First-principles data

Calculations on gaseous (SiH3)2O (name: disiloxane) with B2GP-PLYP-D3(BJ)//ωB97X-D3(BJ) (remark: not checked against measurements) yield a vertical IE of 11.27 eV and an adiabatic ionization potential of 10.71 eV.

Calculations on gaseous Mo(EtCp)(CO) (name: carbonyl(ethylcyclopentadienyl)molybdenum) with r²SCAN-D4//ωB97X-D3(BJ) yield a vertical IE of 6.43 eV and an adiabatic ionization potential of 6.25 eV.

Calculations on gaseous TaCl4(NH2) (name: amidotetrachlorotantalum) with B2GP-PLYP-D3(BJ)//ωB97X-D3(BJ) (remark: not checked against measurements) yield a vertical IE of 10.65 eV, an adiabatic ionization potential of 9.45 eV, a VEA of 1.83 eV, an EA_ad of 2.09 eV and an anion vertical detachment energy of 2.35 eV.

Calculations on gaseous AuBr2 (name: gold dibromide) with ωB97M-V//ωB97X-D3(BJ) (remark: not checked against measurements) yield a vertical IE of 9.85 eV, a VEA of 4.32 eV, an EA_ad of 4.43 eV and an anion vertical detachment energy of 4.56 eV.

With ωB97M-V//ωB97X-D3(BJ), we obtain for gaseous Al(NH2)2 (name: diamidoaluminium) (remark: not checked against measurements) a vertical IE of 7.57 eV, an adiabatic ionization potential of 6.47 eV, a VEA of 0.78 eV, an EA_ad of 1.12 eV and an anion vertical detachment energy of 1.38 eV.

Calculations on gaseous BMe2(iPr) (name: isopropyldimethylborane) with CCSD(T)//ωB97X-D3(BJ) yield a vertical IE of 10.10 eV and an adiabatic ionization potential of 9.04 eV.

Calculations on gaseous LaCl3(C2H4) (name: trichloro(ethylene)lanthanum) with r²SCAN-D4//ωB97X-D3(BJ) (remark: not checked against measurements) yield a vertical IE of 10.04 eV, an adiabatic ionization potential of 9.24 eV, a VEA of 1.07 eV, an EA_ad of 1.92 eV and an anion vertical detachment energy of 2.75 eV.

With B2GP-PLYP-D3(BJ)//ωB97X-D3(BJ), we obtain for gaseous ZrH3Cl (name: chlorotrihydridozirconium) (remark: not checked against measurements) a vertical IE of 11.06 eV, an AIE (cation rearranges) of 8.27 eV, a VEA of 0.74 eV, an EA_ad of 1.09 eV and an anion vertical detachment energy of 1.35 eV.

Calculations on gaseous Ta(OH) (name: hydroxotantalum) with CCSD(T)//ωB97X-D3(BJ) (remark: not checked against measurements; spin-contaminated) yield a vertical IE of 6.97 eV, a VEA of 0.33 eV and an EA_ad of 0.49 eV.

Calculations on gaseous Te(OH) (name: hydroxotellurium) with ωB97M-V//ωB97X-D3(BJ) (remark: not checked against measurements) yield a vertical IE of 8.70 eV, an adiabatic ionization potential of 8.61 eV, a VEA of 1.63 eV, an EA_ad of 1.77 eV and an anion vertical detachment energy of 1.84 eV.

Calculations on gaseous Mo(EtCp)(NO) (name: (ethylcyclopentadienyl)(nitrosyl)molybdenum) with r²SCAN-D4//ωB97X-D3(BJ) (remark: not checked against measurements; a ground state's spin is unsure) yield a vertical IE of 6.42 eV, an adiabatic ionization potential of 6.14 eV, a VEA of 1.10 eV and an EA_ad of 1.31 eV.

With r²SCAN-D4//ωB97X-D3(BJ), we obtain for gaseous PH2(CF3) (name: (trifluoromethyl)phosphine) (remark: this method's mean absolute error is over its lab check's limit) a vertical IE of 10.80 eV.

Calculations on gaseous SnClI2 (name: chlorodiiodotin) with r²SCAN-D4//ωB97X-D3(BJ) (remark: not checked against measurements) yield a vertical IE of 8.56 eV, an adiabatic ionization potential of 8.05 eV and an EA_ad of 3.83 eV.

With B2GP-PLYP-D3(BJ)//ωB97X-D3(BJ), we obtain for gaseous RuS (name: ruthenium monosulfide) (remark: not checked against measurements) a vertical IE of 8.42 eV.

Calculations on gaseous Si(NCO)2 (name: bis(isocyanato)silicon) with PBE0-D3(BJ)//ωB97X-D3(BJ) (remark: not checked against measurements) yield a vertical IE of 9.47 eV, an adiabatic ionization potential of 8.98 eV, a VEA of 1.09 eV, an EA_ad of 1.35 eV and an anion vertical detachment energy of 1.61 eV.

With PBE0-D3(BJ)//ωB97X-D3(BJ), we obtain for gaseous CHBrI2 (name: bromodiiodomethane) a vertical IE of 9.06 eV.

Calculations on gaseous SiOF (name: fluorooxosilicon) with r²SCAN-D4//ωB97X-D3(BJ) (remark: not checked against measurements) yield a vertical IE of 10.97 eV, a VEA of 2.36 eV, an EA_ad of 2.69 eV and an anion vertical detachment energy of 2.97 eV.

Calculations on gaseous RhCl4 (name: rhodium tetrachloride) with PBE0-D3(BJ)//ωB97X-D3(BJ) (remark: not checked against measurements) yield a vertical IE of 10.11 eV, an adiabatic ionization potential of 9.76 eV, a VEA of 3.94 eV, an EA_ad of 4.67 eV and an anion vertical detachment energy of 4.94 eV.

With ωB97M-V//ωB97X-D3(BJ), we obtain for gaseous BClI (name: chloroiodoboron) (remark: not checked against measurements) a vertical IE of 8.14 eV, a VEA of 0.92 eV, an EA_ad of 1.76 eV and an anion vertical detachment energy of 2.60 eV.

With B2GP-PLYP-D3(BJ)//ωB97X-D3(BJ), we obtain for gaseous MoCl3I (name: trichloroiodomolybdenum) (remark: not checked against measurements) a vertical IE of 8.21 eV, an adiabatic ionization potential of 8.21 eV and an EA_ad of 2.67 eV.

With ωB97M-V//ωB97X-D3(BJ), we obtain for gaseous TeOF4 (name: tetrafluorooxotellurium) (remark: not checked against measurements) a vertical IE of 12.74 eV, an adiabatic ionization potential of 11.88 eV, a VEA of 2.26 eV and an anion vertical detachment energy of 5.20 eV.

Calculations on gaseous MoO(NMe2) (name: (dimethylamido)oxomolybdenum) with B2GP-PLYP-D3(BJ)//ωB97X-D3(BJ) (remark: not checked against measurements) yield a vertical IE of 7.14 eV and an adiabatic ionization potential of 7.06 eV.

With ωB97M-V//ωB97X-D3(BJ), we obtain for gaseous SnMe3(OSiH3) (name: trimethyl(siloxo)tin) (remark: not checked against measurements) a vertical IE of 9.78 eV and an adiabatic ionization potential of 8.96 eV.

With PBE0-D3(BJ)//ωB97X-D3(BJ), we obtain for gaseous ZrCl3(OCH2CF3) (name: trichloro(2,2,2-trifluoroethoxo)zirconium) (remark: not checked against measurements) a vertical IE of 11.12 eV, an AIE (cation rearranges) of 10.46 eV, a VEA of 0.53 eV, an EA_ad of 1.28 eV and an anion vertical detachment energy of 2.28 eV.